formula, theory, remark, highest zone-center phonon [cm⁻¹], expt.
4H-germanium, Tersoff (force field), without LO-TO splitting, 330, "Ge (diamond, Fd-3m): highest zone-centre phonon = 300.7 cm⁻¹ (single crystal, 298 K, Raman scattering)"